compound  space group  system  method  remark  result
SnSe2  I-42d  -  PBE  -  hole mass (harmonic mean over directions) 0.524 m_e; shear modulus (Hill average) 6.09 GPa; Young's modulus (Hill average) 15.19 GPa; elastic constant C11 18.10 GPa; elastic constant C12 0.22 GPa
HZO  Pc  under uniaxial strain of +0.5% in the [100] direction  PBE  -  volume 12 Å³/atom
Ba2ZrTiO6  P4/mmm  (110) in-plane biaxial strain of +1%  r2SCAN  doubtful  hole mass (harmonic mean over directions) 1.377 m_e
Al2B3N3P2  Cm  pressure: 5 GPa  r2SCAN  -  longest distance from Al to its first shell of neighbours 1.888 Å; change in volume -2.443 %
ruthenium  -  -  LDA  -  density of states within about 0.2 eV of the Fermi level 0.771 states/eV per atom; mean Fermi velocity 6.749 10⁵ m/s
YMnGe2O7  Cmme  -  r2SCAN  -  magnetic moment 0.0 μB/atom
TiTaW6  Pmmm  (001) in-plane biaxial strain of +0.8%  WC  -  density of states within about 0.2 eV of the Fermi level 0.512 states/eV per atom
Cu2NF  P-4m2  -  PBEsol  -  lowest optical phonon at the zone centre (negative if imaginary) 72.64 cm⁻¹